DFT results

At the HSE06 level, an O vacancy holding one H in amorphous InGaZnO4 (cooled at 3 K/ps) (mean over sites) (remark: a learned potential made the glass; not checked against measurements; the RPA puts such levels lower in energy; leaves out sites that trap nothing, so probably too deep for the whole film; some of its traps are shallow in r2SCAN, and may ionise in a larger cell) shows a (-/+) level's depth below the conduction band minimum of -0.74 eV and a thermodynamic transition level ε(+1/-1) measured downwards from the CBM, after any downhill hop in each charge state of -0.85 eV.

According to HSE06 (relaxed in HSE06), interstitial O in amorphous Ga-Zn oxide (Ga:Zn = 1:5) (at a site where it rests at charge 0 as a peroxide ion, with O bonded to Zn at 1.97 Å, Zn at 2.26 Å, Zn at 2.31 Å, Zn at 2.35 Å, and O bonded to Zn at 2.01 Å, Zn at 2.16 Å) (remark: a learned potential made the glass; not checked against measurements, and a related check on crystals missed; the RPA puts such levels lower in energy; one site in one model) has a (2-/0) level's depth below the conduction band minimum of 1.06 eV.